| crystal | symmetry | case | measured | theory | remark | result |
|---|---|---|---|---|---|---|
| orthorhombic MoSSe | Pnnm | freestanding sheet, 3 layers | - | HSE06+D3 | - | mean nearest-neighbour (NN) spacing 2.421 Å; separation of the outermost nuclei along the surface normal 16.32 Å; avg. interlayer spacing 6.457 Å |
| CoPt2O6 | - | (10-10) film, about 13 Å thick (on the ordered crystal's own axes), with S for the outermost O | - | r²SCAN | - | E_vac − E_F 5.84 eV |
| (101) tetragonal ordered W0.1Mo0.9 surface | P4/mmm | 9.2 Å film | - | r²SCAN | - | mean nearest-neighbour (NN) spacing 2.609 Å; slab thickness between the outermost nuclei 8.262 Å; minimum nearest-neighbour distance 2.523 Å |
| TiCoSi4 | R-3m | (11-20) surface, 7.2 Å film | - | HSEsol | - | calculated electronic band gap 0.00 eV |
| 1T-ZrTe2 | P-3m1 | Pb substituting for Zr, 1 in 9 | - | HSE06+D3(BJ) | - | energy of substitution 3.67 eV |
| monoclinic ordered AlP0.6As0.4 | Cm | - | - | PET-OMat-S (machine-learned potential) | - | Debye characteristic temperature from elastic data 461.2 K |
| (100) orthorhombic LiNaTe surface | Pnma | 11.4 Å film | - | PBEsol | - | CBM depth below vacuum 3.74 eV |
| (010) orthorhombic IrTiGe surface | Pnma | 3.9 Å film | - | r2SCAN+rVV10 | - | DOS within ~0.2 eV of E_F 0.722 states/eV per atom |
| (11-20) trigonal CoFe4Mn surface | P3m1 | 3.6 Å film | - | HSE06 | doubtful | calculated electronic band gap 0.00 eV |
| tetragonal Ga2S3 | I4_1md | - | Ga2S3 (Cc): formation enthalpy = -516.3 kJ/mol, or -1.07 eV/atom (298 K) | r²SCAN | - | formation energy per atom -0.80 eV/atom |
| rhombohedral CoFe6 | R-3m | - | - | PBEsol | - | unit-cell parameter a 3.956 Å; c-axis length 16.97 Å |
| (10-10) rhombohedral Bi2AuSb surface | R-3m | 3.7 Å film | - | EV93 | doubtful | DOS within ~0.2 eV of E_F 0.453 states/eV per atom |